Calculated properties

Crystal, Symmetry, System, Theory, Result
Sn3PbGe4Si4, "P1, No. 1", -, PET-MAD-S 1.6 (machine-learned potential), atomic volume 25.8 A^3/atom
Ge2SiN4, "I-42d, No. 122", "point defect Al_Ge, site fraction 1/8", MACE-MPA-0 (machine-learned potential), energy of substitution -2.01 eV